A hafnium-for-zirconium substitution in CdZrCSe (P3m1) (1 in 9) was studied in HSE06, where its calculated maximum gap around the Fermi energy equals 1.558 eV and its calculated HOMO-LUMO energy gap ΔEHL equals 1.558 eV.

A (10-10)-oriented surface of wurtzite ZnS (6.6 Å film) was studied in PBEsol, where its E_vac − E_VBM equals 5.97 eV. Experimentally, ZnS (phase not stated) has an ionisation energy of 7.6 eV.

Within PBE, the (100) surface of CaYAgGe (C2/m) (11.0 Å film) is found to have a ⟨dNN⟩ of 2.876 Å, an extent of the slab's atomic coordinates along the surface normal of 8.660 Å and a min. internuclear distance of 2.682 Å.

Within LDA, a (110)-oriented surface of GaSb-I (6.6 Å film) is found to have an electron affinity χ of 4.79 eV. Measurements on the (110) surface of GaSb (F-43m) find an electron affinity of 4.06 eV (single crystal, (110) face, photoelectric threshold minus gap).